{"compound": "F9 Fr1 Hg3", "space_group": "P6/mmm", "method": "DFT (r2SCAN)", "spectral width of the hyperbolic regime [eV]": 0.47, "average interband dielectric loss factor ε″ over the 800–2500 nm band": 2.3}
{"compound": "Al1 B1 C1", "space_group": "P6̄m2", "method": "DFT (r2SCAN)", "spectral width of the hyperbolic regime [eV]": 0.31, "average interband dielectric loss factor ε″ over the 800–2500 nm band": 7.2}
{"compound": "As1 Sc2 Se1", "space_group": "Pmmn", "method": "DFT (r2SCAN)", "spectral width of the hyperbolic regime [eV]": 0.00, "average interband dielectric loss factor ε″ over the 800–2500 nm band": 6.8}
{"compound": "lanthanum tritelluride", "space_group": "Cmcm", "method": "r²SCAN+rVV10", "spectral width of the hyperbolic regime [eV]": 1.90, "average interband dielectric loss factor ε″ over the 800–2500 nm band": 13}
{"compound": "Y2PtZn", "space_group": "Amm2", "method": "DFT (r2SCAN)", "spectral width of the hyperbolic regime [eV]": 0.00, "average interband dielectric loss factor ε″ over the 800–2500 nm band": 44}
{"compound": "Nb5Pt3", "space_group": "Cmmm", "method": "DFT (r2SCAN)", "spectral width of the hyperbolic regime [eV]": 0.00, "average interband dielectric loss factor ε″ over the 800–2500 nm band": 65}
{"compound": "Au5 Sn7", "space_group": "C2/m", "method": "DFT (r2SCAN)", "spectral width of the hyperbolic regime [eV]": 0.00, "average interband dielectric loss factor ε″ over the 800–2500 nm band": 87}
{"compound": "Pd1 Pt4 Sb3 Sr2", "space_group": "P4̄m2", "method": "DFT (r2SCAN)", "spectral width of the hyperbolic regime [eV]": 0.00, "average interband dielectric loss factor ε″ over the 800–2500 nm band": 21}
{"compound": "Cu1 In1 Zn2", "space_group": "P2₁/m", "method": "DFT (r2SCAN)", "spectral width of the hyperbolic regime [eV]": 0.00, "average interband dielectric loss factor ε″ over the 800–2500 nm band": 68}
{"compound": "Ag1 La1 Zn1", "space_group": "Imm2", "method": "DFT (r2SCAN)", "spectral width of the hyperbolic regime [eV]": 0.00, "average interband dielectric loss factor ε″ over the 800–2500 nm band": 50}
{"compound": "La1 S4 Sc2", "space_group": "Cmcm", "method": "DFT (r2SCAN)", "spectral width of the hyperbolic regime [eV]": 0.23, "average interband dielectric loss factor ε″ over the 800–2500 nm band": 7.9}
{"compound": "Sr2Pd3Zn5", "space_group": "Ibam", "method": "DFT (r2SCAN)", "spectral width of the hyperbolic regime [eV]": 0.00, "average interband dielectric loss factor ε″ over the 800–2500 nm band": 38}
{"compound": "Fe3Co", "space_group": "P4/mmm", "method": "DFT (r2SCAN)", "spectral width of the hyperbolic regime [eV]": 0.00, "average interband dielectric loss factor ε″ over the 800–2500 nm band": 25}
{"compound": "Ca2Pd2Sn", "space_group": "C2/c", "method": "DFT (r2SCAN)", "spectral width of the hyperbolic regime [eV]": 0.00, "average interband dielectric loss factor ε″ over the 800–2500 nm band": 26}
{"compound": "Au2 In2 Sr1", "space_group": "P4/nmm", "method": "DFT (r2SCAN)", "spectral width of the hyperbolic regime [eV]": 0.00, "average interband dielectric loss factor ε″ over the 800–2500 nm band": 36}
{"compound": "Cu1 Sc1 Zn1", "space_group": "Amm2", "method": "DFT (r2SCAN)", "spectral width of the hyperbolic regime [eV]": 0.00, "average interband dielectric loss factor ε″ over the 800–2500 nm band": 45}
{"compound": "Ir3 Y1 Zr2", "space_group": "P4/mmm", "method": "DFT (r2SCAN)", "spectral width of the hyperbolic regime [eV]": 0.00, "average interband dielectric loss factor ε″ over the 800–2500 nm band": 34}
{"compound": "In1 Ir4 Sb3 Sr2", "space_group": "P4̄m2", "method": "DFT (r2SCAN)", "spectral width of the hyperbolic regime [eV]": 0.00, "average interband dielectric loss factor ε″ over the 800–2500 nm band": 37}
{"compound": "Y3Te2S", "space_group": "C2/m", "method": "r²SCAN+rVV10", "spectral width of the hyperbolic regime [eV]": 0.19, "average interband dielectric loss factor ε″ over the 800–2500 nm band": 22}
{"compound": "Ca2 Cu3 Ga5", "space_group": "P4̄m2", "method": "DFT (r2SCAN)", "spectral width of the hyperbolic regime [eV]": 0.00, "average interband dielectric loss factor ε″ over the 800–2500 nm band": 35}
{"compound": "Nb2W3Mo6", "space_group": "C2/m", "method": "DFT (r2SCAN)", "spectral width of the hyperbolic regime [eV]": 0.00, "average interband dielectric loss factor ε″ over the 800–2500 nm band": 37}
{"compound": "Al2 Ir1 Sr2", "space_group": "R3̄m", "method": "DFT (r2SCAN)", "spectral width of the hyperbolic regime [eV]": 0.00, "average interband dielectric loss factor ε″ over the 800–2500 nm band": 19}
{"compound": "Ag2 Ga2 Zn3", "space_group": "C2/m", "method": "DFT (r2SCAN)", "spectral width of the hyperbolic regime [eV]": 0.00, "average interband dielectric loss factor ε″ over the 800–2500 nm band": 54}
{"compound": "Ca2 Ni1 Rh1 Si2", "space_group": "P4̄m2", "method": "DFT (r2SCAN)", "spectral width of the hyperbolic regime [eV]": 0.00, "average interband dielectric loss factor ε″ over the 800–2500 nm band": 24}